Computed values

orthorhombic SbO2 (Pnna) by DFT (r2SCAN) -> crystal density 6.46 g/cm³, crystal binding energy relative to isolated atoms 4.24 eV atom⁻¹; vs measured: SbO2 (phase not stated): density 6.641 g/cm³ (powder, specific gravity, heated at 740-830 C for 21 h), cohesive energy 4.1853 eV per atom (0 K)
cubic ZrW31 (Fm-3m) by DFT (r2SCAN) -> crystal density 18.74 g/cm³, formation energy ΔEcp relative to the most competing phases 17 meV/atom, crystal binding energy relative to isolated atoms 7.89 eV atom⁻¹, electronic density of states at the Fermi level N(EF) 0.31 per eV per atom
tetragonal MnGa4Al (I4/mcm) by DFT (r2SCAN) -> crystal density 6.02 g/cm³, formation energy ΔEcp relative to the most competing phases 83 meV/atom, crystal binding energy relative to isolated atoms 3.07 eV atom⁻¹, electronic density of states at the Fermi level N(EF) 0.41 per eV per atom
rhombohedral SrPb3S4 (R-3m) by r2SCAN+rVV10 -> crystal density 6.54 g/cm³, formation energy ΔEcp relative to the most competing phases 14 meV/atom, crystal binding energy relative to isolated atoms 4.06 eV atom⁻¹
monoclinic Sc5ZrC4 (C2/m) by DFT (r2SCAN) -> crystal density 3.85 g/cm³, formation energy ΔEcp relative to the most competing phases 20 meV/atom, crystal binding energy relative to isolated atoms 6.29 eV atom⁻¹, electronic density of states at the Fermi level N(EF) 0.21 per eV per atom
Zr7O8N4 (P1) by DFT (r2SCAN) -> crystal density 5.87 g/cm³, formation energy ΔEcp relative to the most competing phases 16 meV/atom, crystal binding energy relative to isolated atoms 7.31 eV atom⁻¹
Ruddlesden-Popper Ba2ZrO4 (I4/mmm) by r2SCAN+rVV10 -> crystal density 6.08 g/cm³, formation energy ΔEcp relative to the most competing phases -8 meV/atom, crystal binding energy relative to isolated atoms 6.57 eV atom⁻¹
Ga2Al3O8 (C2/m) by DFT-PBEsol -> crystal density 4.55 g/cm³, formation energy ΔEcp relative to the most competing phases 90 meV/atom, electronic density of states at the Fermi level N(EF) 0.27 per eV per atom
monoclinic SiTe3 (P2_1/c) by DFT (r2SCAN) -> crystal density 4.18 g/cm³, formation energy ΔEcp relative to the most competing phases 24 meV/atom, crystal binding energy relative to isolated atoms 2.93 eV atom⁻¹
MgV2Ga4 (I4/mmm) by DFT (r2SCAN) -> crystal density 6.06 g/cm³, formation energy ΔEcp relative to the most competing phases -6 meV/atom, crystal binding energy relative to isolated atoms 3.48 eV atom⁻¹, electronic density of states at the Fermi level N(EF) 0.18 per eV per atom
tetragonal Th2Ru (I4/mcm), treated as non-magnetic by DFT (r2SCAN) -> crystal density 12.28 g/cm³, crystal binding energy relative to isolated atoms 6.40 eV atom⁻¹, electronic density of states at the Fermi level N(EF) 0.905 per eV per atom
orthorhombic HfGeTe4 (Cmc2_1) by vdW-DF-cx -> crystal density 7.40 g/cm³, formation energy ΔEcp relative to the most competing phases -5 meV/atom; vs measured: density 7.35 g/cm³ (orthorhombic, 113 K, X-ray density)